Calculated properties

Si(001)-(2×1) with all other surface sites capped by Cl, reaction PH3(g) → PH2* + H* (dissociative adsorption) at the two atoms of one dimer (bare Si and bare Si), 2.36 nm² cell
functional: HSE06-D3(BJ)//r²SCAN+rVV10 with a ωB97M-V cluster correction
remark: not checked against measurements
E_ads of the unreacted molecule (negative = bound): -1.50 eV
reaction energy relative to the separated reactants: -2.60 eV

α-cristobalite SiO2(101) with 4.9 single silanols per nm², reaction O-Sn(NMe2)3* + OH → O-Sn(NMe2)2(OH)* + NMe2 (ligand's substitution by a radical; following O-H* + Sn(NMe2)4 → O-Sn(NMe2)3* + HNMe2; the grafted Sn is bonded to one O of the surface), 1.63 nm² cell
functional: RPBE//r²SCAN+rVV10
remark: not checked against measurements; an electron probably moves on adsorption; the surface has already gained unpaired spins
E_ads of the unreacted molecule (negative = bound): -1.47 eV